Ir(111) with one fcc-bound O atom per four top-layer Ir atoms (2×2 periodicity), C atom (in CF; bonded to F, and to O and Ir of the surface) of reacted CF2 (split into CF (on Ir and O) and F (on Ir)), adsorbed at an areal density of 0.98/nm² by PBEsol ΔSCF on r2SCAN+rVV10 geometries (remark: not checked against measurements; other products may be lower) => XPS chemical shift of C 1s vs. C bonded to 2 F in CF₂(g) (adsorbate-free surface work function added) -5.15 eV
α-cristobalite SiO₂(101) slab with single (Q3) silanols at a coverage of 4.9 nm⁻², C atom (bonded to 3 H and C; one of 2 alike) of intact adsorbed AlMe2(OiPr), adsorbed at an areal density of 0.61/nm² by r2SCAN ΔSCF on r2SCAN+rVV10 geometries (remark: not checked against measurements) => chemical shift of the C 1s binding energy against C with 3 H and one C as neighbours in the free AlMe2(OiPr) molecule -0.25 eV, initial-state part of the C 1s shift (relative to C bonded to 3 H and C in gaseous AlMe2(OiPr)) 0.31 eV, final-state (screening) part of the C 1s shift (relative to C bonded to 3 H and C in gaseous AlMe2(OiPr)) -0.56 eV
hydroxylated monoclinic HfO2(-111), with 2.3 terminal OH and 2.3 bridging OH per nm², C atom (bonded to 2 H and 2 C; one of 2 alike) of intact adsorbed trimethyl(pyrrolidino)silane, coverage 0.76 per nm² by PBEsol ΔSCF on r2SCAN+rVV10 geometries (remark: not checked against measurements) => core-level C 1s binding-energy shift (relative to C bonded to 2 H and 2 C in gaseous SiMe3(NC4H8)) -0.44 eV
hydroxylated (-111) face of monoclinic-phase ZrO₂ bearing 4.5 bridging OH groups per square nanometer, C atom (in C2F3O2; bonded to 2 O and C) of the adsorbed product of the step OH* + CF3COOH → O2CCF3* + H2O, adsorbed at an areal density of 0.75/nm² by r2SCAN ΔSCF on r2SCAN+rVV10 geometries (remark: not checked against measurements; the product may have lower forms; less sure, as electrons probably drifted into a level that the hole pulls down) => C 1s core-level shift with respect to C bound to 2 O and another C in gaseous CF₃COOH -2.62 eV, core-hole screening contribution to the C 1s binding energy shift with respect to C bound to 2 O and another C in gaseous CF₃COOH -2.04 eV
bare Ru(0001), C atom (in C4H4S; bonded to H, C and S, and to Ru of the surface) of reacted thiophene (rearranged), coverage 0.99 per nm² by RPBE ΔSCF on r2SCAN+rVV10 geometries (remark: not checked against measurements; other products may be lower) => core-level C 1s binding-energy shift (relative to C bonded to H, C and S in gaseous thiophene, after adding the adsorbate-free surface's work function) -1.56 eV
elemental silicon, C–O complex (C_{Si}–Oᵢ), charge 0, atom: C with 4 Si at 1.95 to 2.03 Å, part of the defect by PBEsol ΔSCF on r2SCAN geometries (remark: such values missed their lab check; one k-point can split like atoms by about 0.3 eV) => ΔEB(C 1s) relative to C_Si (q = 0) -0.18 eV
4H-SiC with SiO₂ films on its polar faces (model 4), C atom (bonded to 1 C at 1.65 Å and 3 Si at 1.89 to 1.94 Å; 1.1 Å from the defect's centre; 1.3 Å into the 4H-SiC from the interface at the Si face (0001) of 4H-SiC) at a regular C-C bond with added H (charge +1; 0.2 Å into the 4H-SiC from the interface at the Si face (0001) of 4H-SiC) in a stack by PBEsol ΔSCF on HSE06 geometries (remark: atoms' shifts narrowly missed their lab check; one small model of the interface; the passivant doesn't stay bonded at the defect) => C 1s core-level shift relative to the same atom in the defect-free structure 0.60 eV, C 1s chemical shift due to initial-state effects, relative to the same atom in the defect-free system 0.63 eV, contribution of final-state screening to the carbon 1s XPS shift compared with the same atom without the defect -0.03 eV
amorphous Si3N4 with 4.3 NH2 and 4.3 NH per nm², C atom (in a molecule with no bond to the surface; bonded to H and 2 O) of intact adsorbed HCOOH, coverage 0.86 per nm² by PBEsol ΔSCF on r2SCAN+rVV10 geometries (remark: not checked against measurements; one small patch, and a learned potential made the glass; the surface is metastable, as it has a lower form; less sure, as electrons probably drifted into a level that the hole pulls down) => ΔBE(C 1s) vs. C bonded to H and 2 O in HCOOH(g) -2.87 eV